First-principles data

r²SCAN+rVV10 predicts that a 4-atom Ir cluster on TiN(111), with a full layer of NH in the places of the next N (lowest heaped or upright form) (remark: an idealized termination) has a shortest intracluster Ir–Ir distance of 2.39 Å, a min. distance to a surface nitrogen atom of 2.00 Å, a Q_Bader of the cluster of 0.13 e, a μ_spin(cluster), Hirshfeld of 0.0 μB and an energy to detach the cluster from the support with its shape held frozen (positive if bound) of 4.79 eV.
r²SCAN+rVV10 gives an Ir cluster (n = 2) deposited on α-cristobalite SiO₂(101) with 4.9 Q³ (single) silanols per nm² (most stable isomer lying flat on the surface) (remark: the flat form isn't level) a shortest intracluster Ir–Ir distance of 2.24 Å, a min. distance to a surface hydrogen atom of 2.18 Å, a Q_Bader of the cluster of 0.04 e, a μ_spin(cluster), Hirshfeld of 3.9 μB and an energy to detach the cluster from the support with its shape held frozen (positive if bound) of 1.37 eV.